Compound	System	Method	Remark	Isotropic ³¹P hyperfine coupling a [MHz]	Axial ³¹P hyperfine coupling b (A∥ = a + 2b) [MHz]
ZB indium phosphide	pair made of carbon incorporated on the phosphorus sublattice and antisite phosphorus on the indium sublattice, charge 0, spin 1/2, about Cs symmetry, nucleus: P with 3 In at 2.56 to 2.58 Å and 1 P at 2.60 Å, with the most spin	DD-PBE0 on HSE06 geometries	the isotropic part lacks core polarization	690	59.4